We ran HSE06 with spin-orbit coupling on wurtzite boron phosphide and found that its excess of the least direct gap over the band gap by HSE06 with spin-orbit coupling is 1.92 eV and its narrowing of HSE06's band gap by spin-orbit coupling is 0.02 eV. We ran HSE06 with spin-orbit coupling on hexagonal W3MoS8 [P-6m2, hexagonal] and found that its excess of the least direct gap over the band gap by HSE06 with spin-orbit coupling is 0.37 eV and its narrowing of HSE06's band gap by spin-orbit coupling is 0.03 eV. When CuAlTeS [Cc] is calculated with HSE06 with spin-orbit coupling, the excess of the least direct gap over the band gap by HSE06 with spin-orbit coupling is 0.00 eV and the narrowing of HSE06's band gap by spin-orbit coupling is 0.06 eV. We ran HSE06 with spin-orbit coupling on monoclinic Sc3SbSe6 [C2/m, monoclinic] and found that its excess of the least direct gap over the band gap by HSE06 with spin-orbit coupling is 0.22 eV and its narrowing of HSE06's band gap by spin-orbit coupling is 0.07 eV. When tetragonal GaAl6Sb7 [I-4m2, tetragonal] is calculated with HSE06 with spin-orbit coupling, the excess of the least direct gap over the band gap by HSE06 with spin-orbit coupling is 0.00 eV and the narrowing of HSE06's band gap by spin-orbit coupling is 0.23 eV. We ran HSE06 with spin-orbit coupling on tetragonal AgCd2GaTe4 [I-42m, tetragonal] and found that its excess of the least direct gap over the band gap by HSE06 with spin-orbit coupling is 0.00 eV and its narrowing of HSE06's band gap by spin-orbit coupling is 0.25 eV. We ran HSE06 with spin-orbit coupling on cubic Ca3MgTe4 [Pm-3m, cubic] and found that its excess of the least direct gap over the band gap by HSE06 with spin-orbit coupling is 0.00 eV and its narrowing of HSE06's band gap by spin-orbit coupling is 0.30 eV. We ran HSE06 with spin-orbit coupling on orthorhombic Mg5N2Te2 [Pbam, orthorhombic] and found that its excess of the least direct gap over the band gap by HSE06 with spin-orbit coupling is 0.00 eV and its narrowing of HSE06's band gap by spin-orbit coupling is 0.14 eV. When monoclinic Bi2MgTe4 [C2/m, monoclinic] is calculated with HSE06 with spin-orbit coupling, the excess of the least direct gap over the band gap by HSE06 with spin-orbit coupling is 0.07 eV and the narrowing of HSE06's band gap by spin-orbit coupling is 0.89 eV. We ran HSE06 with spin-orbit coupling on monoclinic NaCaSbTe3 [Cm, monoclinic] and found that its excess of the least direct gap over the band gap by HSE06 with spin-orbit coupling is 0.32 eV and its narrowing of HSE06's band gap by spin-orbit coupling is 0.12 eV. We ran HSE06 with spin-orbit coupling on Na3Li3Sb2 [P-4m2] and found that its excess of the least direct gap over the band gap by HSE06 with spin-orbit coupling is 0.05 eV and its narrowing of HSE06's band gap by spin-orbit coupling is 0.21 eV. We ran HSE06 with spin-orbit coupling on hexagonal thallium bismuth sulfide (TlBiS2) [P6_3/mmc, hexagonal] and found that its excess of the least direct gap over the band gap by HSE06 with spin-orbit coupling is 0.00 eV and its narrowing of HSE06's band gap by spin-orbit coupling is 0.58 eV. We ran HSE06 with spin-orbit coupling on orthorhombic LiInOF2 [Pnma, orthorhombic] and found that its excess of the least direct gap over the band gap by HSE06 with spin-orbit coupling is 0.00 eV and its narrowing of HSE06's band gap by spin-orbit coupling is 0.00 eV.